Relaxed structures from a DFT study of interstitial Co at the 90° Shockley partial in Ge (Fd-3m)

They can include metastable forms and reference structures, such as a clean host or a free molecule. Learned potentials proposed many of the starting structures, and made any amorphous part.

The defect in the dipole's cell (CoGe576, net moment 1 μB), relaxed in r2SCAN:
577
Lattice="19.6782 -19.7375 0.0104 21.9969 19.7375 -0.0297 0 0 16.0607" pbc="T T T"
Ge 20.521 -16.856 0.029
Ge 22.798 -16.018 0.023
Ge 15.741 -13.568 0.015
Ge 22.702 -13.56 0.014
Ge 18.059 -12.738 0.018
Ge 24.98 -12.694 0.01
Ge 11.009 -10.304 0.014
Ge 18.023 -10.271 0.012
Ge 24.95 -10.252 0.005
Ge 20.345 -9.451 0.009
Ge 20.372 -6.988 0.008
Ge 27.269 -6.995 -0.007
Ge 15.73 -6.161 0.003
Ge 22.697 -6.166 0.003
Ge 29.576 -6.194 0.016
Ge 8.611 -6.147 0.01
Ge 36.32 -3.794 -0.008
Ge 8.527 -3.67 0.002
Ge 15.831 -3.691 0.003
Ge 22.799 -3.704 0.002
Ge 29.611 -3.749 0.022
Ge 3.833 -2.884 0.03
Ge 18.202 -2.879 0.001
Ge 25.131 -2.882 -0.009
Ge 18.52 -0.426 0.007
Ge 38.349 -0.438 -0.018
Ge 35.534 2.817 0.003
Ge 7.677 2.915 -0.001
Ge 21.154 2.869 -0.003
Ge 14.361 3.02 0.016
Ge 30.628 3.565 0.003
Ge 23.504 3.695 -0.01
Ge 37.837 3.703 0.003
Ge 16.662 3.771 0.002
Ge 30.655 6.071 -0.002
Ge 16.721 6.21 0.006
Ge 23.613 6.157 -0.005
Ge 33.002 6.927 -0.017
Ge 19.029 7.009 -0.001
Ge 25.958 6.961 -0.008
Ge 25.985 9.433 -0.005
Ge 12.161 9.457 -0.013
Ge 19.047 9.458 0.004
Ge 28.318 10.249 0.002
Ge 14.458 10.262 0.021
Ge 21.354 10.276 -0.002
Ge 21.318 12.731 0.003
Ge 28.291 12.73 -0.006
Ge 16.719 13.51 -0.008
Ge 23.623 13.556 -0.003
Ge 23.527 16.016 0.001
Ge 18.895 16.831 -0.004
Ge 3.518 -0.418 0.103
Ge 1.165 0.417 0.069
Ge 7.951 0.446 0.077
Ge 14.429 12.696 0.052
Ge 31.92 -2.984 0.151
Ge 13.925 0.642 0.274
Ge 32.488 -0.643 0.667
Ge 11.606 0.649 1.306
Ge 34.786 -0.628 1.743
Ge 11.046 3.002 1.843
Ge 12.197 -6.085 1.944
Ge 12.233 -3.579 1.876
Ge 28.793 -0.457 1.948
Ge 24.327 0.403 1.934
Ge 8.72 7.065 1.939
Ge 17.053 -16.857 2.031
Ge 19.347 -16.018 2.032
Ge 19.239 -13.56 2.022
Ge 26.129 -13.529 2.002
Ge 14.507 -12.799 2.02
Ge 21.541 -12.734 2.018
Ge 14.503 -10.301 2.011
Ge 21.504 -10.276 2.013
Ge 28.379 -10.251 1.983
Ge 16.841 -9.465 2.021
Ge 30.692 -9.497 2.002
Ge 9.839 -9.441 2.022
Ge 23.807 -9.441 2.013
Ge 30.682 -7.079 2.007
Ge 16.873 -6.985 2.023
Ge 23.832 -6.99 2.01
Ge 9.844 -6.931 2.012
Ge 19.217 -6.171 2.017
Ge 26.142 -6.173 2.001
Ge 5.035 -3.696 2.042
Ge 19.322 -3.703 2.02
Ge 26.23 -3.72 2.001
Ge 35.217 -3.018 2.02
Ge 21.67 -2.877 2.007
Ge 28.543 -2.919 2.035
Ge 7.356 -2.831 2.049
Ge 14.676 -2.817 1.987
Ge 21.957 -0.421 1.988
Ge 17.49 0.426 2.036
Ge 39.363 0.415 2.018
Ge 4.274 2.883 2.023
Ge 17.721 2.884 2.014
Ge 24.657 2.855 1.988
Ge 34.175 3.526 1.994
Ge 27.054 3.638 1.979
Ge 20.044 3.706 2.008
Ge 6.517 3.767 1.985
Ge 13.276 3.897 1.998
Ge 34.162 6.048 1.989
Ge 27.131 6.119 1.991
Ge 20.148 6.164 2.007
Ge 13.303 6.303 2.01
Ge 29.494 6.913 2.022
Ge 15.609 7.043 2.015
Ge 22.471 6.988 2.004
Ge 29.509 9.418 2.007
Ge 15.609 9.473 2.028
Ge 22.501 9.45 2.008
Ge 17.904 10.284 2.013
Ge 24.825 10.269 2.003
Ge 17.861 12.728 2.016
Ge 24.797 12.737 2.007
Ge 20.151 13.554 2.01
Ge 27.117 13.571 2.005
Ge 20.047 16.005 2.007
Ge 22.328 16.843 2.004
Ge 22.017 19.306 2.019
Ge 32.968 -6.281 2.102
Ge 15.177 -0.385 2.084
Ge 4.682 0.432 2.107
Ge 31.709 2.759 2.085
Ge 32.952 -3.86 2.159
Ge 7.093 -0.359 2.207
Ge 31.087 0.353 2.383
Ge 11.743 -0.357 3.608
Ge 11.13 -2.766 3.911
Ge 35.741 0.349 3.86
Ge 27.657 0.369 3.931
Ge 9.893 3.853 3.865
Ge 9.877 6.276 3.923
Ge 20.519 -16.855 4.038
Ge 22.797 -16.014 4.036
Ge 15.73 -13.586 4.023
Ge 22.694 -13.563 4.026
Ge 18.051 -12.753 4.026
Ge 24.981 -12.732 4.018
Ge 11.007 -10.305 4.025
Ge 18.022 -10.286 4.023
Ge 24.939 -10.288 4.015
Ge 20.343 -9.463 4.02
Ge 27.231 -9.47 3.997
Ge 13.336 -9.431 4.009
Ge 20.374 -7 4.018
Ge 27.23 -7.043 4.007
Ge 13.35 -6.926 3.986
Ge 29.54 -6.313 4.009
Ge 22.693 -6.169 4.015
Ge 8.683 -6.061 4.031
Ge 15.712 -6.132 4.027
Ge 29.562 -3.909 4.02
Ge 22.794 -3.712 4.009
Ge 15.785 -3.649 4.034
Ge 8.672 -3.539 4.026
Ge 3.799 -2.893 4.039
Ge 18.178 -2.863 4.028
Ge 25.115 -2.889 4.002
Ge 3.472 -0.428 4.049
Ge 25.34 -0.432 3.977
Ge 38.163 -0.438 3.968
Ge 1.139 0.418 4.033
Ge 20.866 0.415 4.031
Ge 28.161 2.802 4.024
Ge 35.49 2.824 3.978
Ge 14.297 2.909 3.982
Ge 21.166 2.87 4.012
Ge 7.629 3.014 4.018
Ge 16.608 3.715 4.017
Ge 23.518 3.692 4
Ge 37.813 3.682 3.995
Ge 16.7 6.17 4.02
Ge 23.625 6.159 4.005
Ge 32.999 6.923 4.005
Ge 19.01 6.987 4.014
Ge 25.973 6.967 4.001
Ge 12.164 7.069 4.014
Ge 19.035 9.441 4.017
Ge 26.005 9.449 4.006
Ge 12.155 9.488 4.02
Ge 14.464 10.255 4.047
Ge 21.34 10.269 4.016
Ge 28.343 10.285 4.009
Ge 21.303 12.727 4.018
Ge 28.34 12.783 4.006
Ge 16.713 13.529 4.035
Ge 23.607 13.549 4.011
Ge 23.499 16.007 4.011
Ge 18.893 16.848 4.015
Ge 36.322 -3.766 4.059
Ge 18.494 -0.409 4.085
Ge 14.036 0.446 4.063
Ge 30.602 3.578 4.112
Ge 30.644 6.079 4.064
Ge 14.44 12.68 4.085
Ge 31.787 -3.002 4.171
Ge 8.06 0.626 4.306
Ge 31.21 -0.651 4.678
Ge 10.367 0.64 5.347
Ge 28.902 -0.656 5.746
Ge 10.928 2.982 5.873
Ge 17.024 -16.865 6.038
Ge 19.327 -16.033 6.041
Ge 19.227 -13.572 6.037
Ge 26.126 -13.514 6.04
Ge 14.558 -12.742 6.03
Ge 21.531 -12.746 6.035
Ge 14.529 -10.264 6.015
Ge 21.492 -10.289 6.031
Ge 28.385 -10.261 6
Ge 23.795 -9.463 6.022
Ge 30.687 -9.468 6.035
Ge 9.839 -9.446 6.034
Ge 16.861 -9.448 6.027
Ge 16.889 -6.978 6.023
Ge 23.81 -7.015 6.023
Ge 30.676 -7.048 6.04
Ge 9.844 -6.94 6.034
Ge 19.23 -6.168 6.024
Ge 26.115 -6.211 6.014
Ge 12.192 -6.093 6.01
Ge 26.169 -3.775 6.014
Ge 5.019 -3.717 6.032
Ge 19.335 -3.707 6.021
Ge 12.22 -3.589 5.986
Ge 28.473 -3.037 5.999
Ge 21.68 -2.877 6.018
Ge 35.15 -2.913 6.046
Ge 7.319 -2.827 6.022
Ge 21.978 -0.425 6.029
Ge 34.848 -0.45 5.989
Ge 24.313 0.413 6.009
Ge 39.323 0.405 5.986
Ge 4.276 2.896 6.032
Ge 17.706 2.876 6.028
Ge 24.638 2.864 6.018
Ge 13.237 3.744 6
Ge 20.039 3.698 6.017
Ge 27.017 3.662 6.021
Ge 34.312 3.674 6.011
Ge 6.525 3.79 6.045
Ge 27.116 6.137 6.021
Ge 34.233 6.147 6.009
Ge 13.271 6.19 6.008
Ge 20.145 6.16 6.02
Ge 8.735 7.044 5.957
Ge 15.576 6.995 6.03
Ge 22.471 6.979 6.014
Ge 29.468 6.955 6.042
Ge 15.593 9.436 6.049
Ge 22.501 9.442 6.017
Ge 29.5 9.445 6.027
Ge 17.893 10.258 6.028
Ge 24.824 10.259 6.014
Ge 17.861 12.704 6.032
Ge 24.791 12.727 6.013
Ge 20.144 13.558 6.025
Ge 27.11 13.554 6.012
Ge 20.048 16.017 6.028
Ge 22.334 16.848 6.022
Ge 22.023 19.314 6.008
Ge 32.965 -6.245 6.098
Ge 14.631 -2.815 6.068
Ge 6.81 -0.388 6.13
Ge 4.509 0.429 6.072
Ge 17.316 0.431 6.095
Ge 31.991 2.8 6.08
Ge 32.921 -3.812 6.155
Ge 14.892 -0.346 6.204
Ge 32.554 0.388 6.407
Ge 10.232 -0.391 7.624
Ge 10.852 -2.805 7.919
Ge 27.955 0.283 7.883
Ge 9.893 3.841 7.913
Ge 22.792 -16.021 8.048
Ge 15.744 -13.561 8.045
Ge 22.698 -13.564 8.042
Ge 18.061 -12.736 8.047
Ge 24.976 -12.699 8.038
Ge 11.01 -10.293 8.044
Ge 18.024 -10.269 8.041
Ge 24.944 -10.258 8.034
Ge 13.349 -9.454 8.026
Ge 20.345 -9.452 8.038
Ge 27.246 -9.443 8.008
Ge 13.378 -6.965 8.002
Ge 20.371 -6.989 8.038
Ge 27.255 -7.006 8.023
Ge 15.732 -6.159 8.033
Ge 22.693 -6.168 8.032
Ge 29.566 -6.225 8.043
Ge 8.613 -6.148 8.04
Ge 29.577 -3.787 8.049
Ge 36.296 -3.765 8.041
Ge 8.53 -3.67 8.031
Ge 15.832 -3.689 8.033
Ge 22.792 -3.707 8.029
Ge 18.203 -2.879 8.031
Ge 25.119 -2.884 8.017
Ge 18.517 -0.425 8.037
Ge 25.514 -0.442 7.951
Ge 38.294 -0.435 8.037
Ge 20.851 0.416 8.015
Ge 35.973 0.41 7.967
Ge 28.215 2.762 7.983
Ge 7.677 2.916 8.028
Ge 21.154 2.868 8.029
Ge 35.532 2.857 8.025
Ge 14.361 3.02 8.048
Ge 30.625 3.573 8.01
Ge 23.503 3.695 8.025
Ge 37.845 3.709 8.029
Ge 16.663 3.768 8.034
Ge 30.659 6.084 8.034
Ge 16.723 6.205 8.038
Ge 23.612 6.157 8.026
Ge 9.868 6.263 7.967
Ge 33.009 6.939 8.017
Ge 12.167 7.037 8.01
Ge 19.029 7.009 8.029
Ge 25.956 6.964 8.027
Ge 25.985 9.435 8.027
Ge 12.16 9.459 8.018
Ge 19.048 9.457 8.035
Ge 21.353 10.279 8.025
Ge 28.318 10.252 8.037
Ge 21.317 12.736 8.026
Ge 28.292 12.732 8.027
Ge 16.708 13.529 8.032
Ge 23.622 13.559 8.023
Ge 23.526 16.019 8.024
Ge 18.881 16.837 8.038
Ge 20.512 -16.858 8.051
Ge 3.833 -2.882 8.055
Ge 3.508 -0.417 8.115
Ge 1.146 0.414 8.067
Ge 7.954 0.447 8.105
Ge 14.456 10.264 8.055
Ge 14.424 12.701 8.091
Ge 31.859 -2.942 8.191
Ge 13.925 0.643 8.306
Ge 32.001 -0.509 8.674
Ge 11.606 0.65 9.338
Ge 12.233 -3.579 9.908
Ge 34.811 -0.558 9.895
Ge 11.046 3.003 9.874
Ge 26.128 -13.528 10.031
Ge 21.541 -12.737 10.048
Ge 14.517 -10.281 10.044
Ge 21.5 -10.281 10.043
Ge 28.379 -10.248 10.014
Ge 30.694 -9.495 10.035
Ge 23.801 -9.45 10.043
Ge 30.681 -7.074 10.042
Ge 23.82 -7.002 10.04
Ge 9.845 -6.93 10.044
Ge 19.222 -6.167 10.048
Ge 26.126 -6.192 10.032
Ge 12.198 -6.085 9.975
Ge 26.192 -3.747 10.028
Ge 21.672 -2.876 10.037
Ge 14.677 -2.817 10.018
Ge 28.913 -0.577 9.972
Ge 21.96 -0.421 10.015
Ge 24.331 0.397 9.956
Ge 39.395 0.419 10.036
Ge 24.663 2.85 10.017
Ge 4.27 2.884 10.049
Ge 17.721 2.882 10.045
Ge 27.063 3.628 10.005
Ge 34.23 3.609 10.022
Ge 20.043 3.705 10.039
Ge 6.514 3.767 10.013
Ge 13.275 3.899 10.028
Ge 27.133 6.112 10.02
Ge 34.199 6.111 10.027
Ge 20.148 6.163 10.037
Ge 13.302 6.305 10.042
Ge 15.61 7.041 10.045
Ge 22.469 6.99 10.033
Ge 8.72 7.067 9.97
Ge 29.512 9.417 10.041
Ge 22.502 9.452 10.035
Ge 17.904 10.286 10.041
Ge 24.824 10.273 10.033
Ge 17.864 12.731 10.043
Ge 24.797 12.741 10.034
Ge 20.155 13.551 10.035
Ge 27.117 13.575 10.035
Ge 20.057 16 10.032
Ge 22.336 16.844 10.029
Ge 22.037 19.308 10.031
Ge 17.057 -16.856 10.064
Ge 19.349 -16.018 10.06
Ge 19.24 -13.561 10.052
Ge 14.538 -12.77 10.056
Ge 16.852 -9.454 10.052
Ge 9.841 -9.441 10.056
Ge 16.879 -6.976 10.053
Ge 32.958 -6.244 10.124
Ge 5.036 -3.693 10.069
Ge 19.324 -3.7 10.05
Ge 28.495 -2.979 10.061
Ge 35.181 -2.98 10.072
Ge 7.357 -2.83 10.076
Ge 15.177 -0.385 10.116
Ge 4.677 0.432 10.124
Ge 17.49 0.424 10.068
Ge 31.796 2.802 10.066
Ge 29.495 6.908 10.058
Ge 15.61 9.471 10.057
Ge 32.909 -3.808 10.196
Ge 7.09 -0.358 10.231
Co 30.895 0.554 10.39
Ge 33.006 0.759 11.214
Ge 11.741 -0.357 11.64
Ge 11.13 -2.766 11.942
Ge 27.681 0.333 11.904
Ge 35.992 0.34 11.922
Ge 9.891 3.854 11.895
Ge 24.982 -12.731 12.05
Ge 24.94 -10.288 12.047
Ge 27.232 -9.469 12.03
Ge 13.337 -9.43 12.042
Ge 27.23 -7.042 12.039
Ge 13.351 -6.925 12.019
Ge 29.541 -6.313 12.048
Ge 22.692 -6.17 12.047
Ge 22.792 -3.713 12.042
Ge 25.11 -2.89 12.034
Ge 25.351 -0.435 11.995
Ge 28.173 2.769 12.038
Ge 35.504 2.805 12.013
Ge 14.296 2.909 12.012
Ge 21.167 2.869 12.042
Ge 7.625 3.016 12.048
Ge 16.608 3.714 12.047
Ge 23.519 3.692 12.025
Ge 37.829 3.679 12.036
Ge 23.625 6.16 12.033
Ge 9.877 6.278 11.954
Ge 33.004 6.922 12.043
Ge 19.01 6.986 12.042
Ge 25.972 6.968 12.026
Ge 12.164 7.073 12.046
Ge 19.037 9.438 12.043
Ge 26.004 9.45 12.033
Ge 21.342 10.267 12.044
Ge 28.343 10.285 12.04
Ge 21.308 12.724 12.045
Ge 28.339 12.785 12.036
Ge 23.61 13.549 12.04
Ge 23.505 16.008 12.038
Ge 18.927 16.83 12.049
Ge 20.521 -16.854 12.069
Ge 22.798 -16.013 12.067
Ge 15.744 -13.586 12.06
Ge 22.695 -13.562 12.057
Ge 18.06 -12.75 12.06
Ge 11.007 -10.305 12.06
Ge 18.026 -10.283 12.055
Ge 20.346 -9.461 12.052
Ge 20.374 -6.999 12.05
Ge 8.683 -6.06 12.062
Ge 15.713 -6.131 12.059
Ge 29.561 -3.91 12.05
Ge 36.336 -3.752 12.084
Ge 15.786 -3.648 12.066
Ge 8.67 -3.537 12.057
Ge 3.802 -2.891 12.067
Ge 18.18 -2.863 12.06
Ge 38.339 -0.451 12.05
Ge 3.483 -0.425 12.073
Ge 18.498 -0.409 12.116
Ge 1.156 0.42 12.053
Ge 14.035 0.446 12.094
Ge 20.87 0.414 12.06
Ge 30.632 3.516 12.134
Ge 30.653 6.05 12.087
Ge 16.7 6.169 12.05
Ge 12.156 9.493 12.053
Ge 14.464 10.265 12.067
Ge 14.444 12.693 12.097
Ge 16.721 13.539 12.058
Ge 31.769 -2.954 12.214
Ge 8.053 0.627 12.334
Ge 31.127 -0.59 12.633
Ge 10.362 0.64 13.376
Ge 28.857 -0.648 13.785
Ge 10.926 2.982 13.903
Ge 14.53 -10.267 14.047
Ge 28.387 -10.259 14.032
Ge 26.118 -6.209 14.047
Ge 12.191 -6.093 14.042
Ge 26.174 -3.773 14.045
Ge 12.219 -3.589 14.018
Ge 28.481 -3.034 14.035
Ge 34.92 -0.444 13.98
Ge 24.32 0.414 14.028
Ge 39.439 0.421 14.05
Ge 24.642 2.866 14.041
Ge 13.236 3.744 14.029
Ge 20.039 3.698 14.046
Ge 27.021 3.663 14.027
Ge 27.117 6.136 14.041
Ge 34.238 6.13 14.043
Ge 13.271 6.19 14.037
Ge 20.145 6.16 14.049
Ge 8.736 7.046 13.989
Ge 22.471 6.979 14.043
Ge 22.501 9.442 14.048
Ge 24.824 10.259 14.043
Ge 24.79 12.727 14.044
Ge 27.108 13.555 14.043
Ge 17.045 -16.862 14.08
Ge 19.342 -16.026 14.079
Ge 19.235 -13.566 14.071
Ge 26.127 -13.513 14.072
Ge 14.559 -12.746 14.06
Ge 21.537 -12.742 14.068
Ge 21.496 -10.285 14.063
Ge 23.798 -9.46 14.054
Ge 30.688 -9.463 14.069
Ge 9.837 -9.448 14.068
Ge 16.862 -9.449 14.058
Ge 16.89 -6.979 14.054
Ge 23.813 -7.012 14.055
Ge 30.682 -7.042 14.076
Ge 9.843 -6.941 14.066
Ge 19.23 -6.168 14.056
Ge 32.975 -6.246 14.113
Ge 5.017 -3.715 14.064
Ge 19.337 -3.706 14.054
Ge 21.683 -2.876 14.051
Ge 35.173 -2.913 14.07
Ge 7.318 -2.825 14.054
Ge 14.63 -2.815 14.099
Ge 21.984 -0.424 14.058
Ge 4.504 0.429 14.108
Ge 17.318 0.431 14.125
Ge 32.01 2.759 14.138
Ge 4.276 2.897 14.065
Ge 17.706 2.877 14.058
Ge 34.324 3.652 14.05
Ge 6.525 3.79 14.077
Ge 29.473 6.941 14.066
Ge 15.575 6.998 14.057
Ge 15.592 9.441 14.072
Ge 29.502 9.436 14.051
Ge 17.896 10.253 14.052
Ge 17.868 12.697 14.052
Ge 20.155 13.545 14.057
Ge 20.068 15.998 14.061
Ge 22.348 16.845 14.054
Ge 22.096 19.317 14.056
Ge 32.943 -3.82 14.158
Ge 6.807 -0.386 14.163
Ge 14.893 -0.346 14.234
Ge 32.583 0.321 14.412
Ge 10.229 -0.391 15.654
Ge 10.85 -2.804 15.949
Ge 27.918 0.34 15.883
Ge 9.893 3.84 15.944
Ge 27.251 -9.434 16.04
Ge 13.376 -6.969 16.033
Ge 25.5 -0.437 15.985
Ge 20.854 0.416 16.044
Ge 36.041 0.377 15.974
Ge 28.209 2.803 16.005
Ge 9.869 6.262 15.997
Ge 12.167 7.036 16.04
Ge 13.345 -9.458 16.055
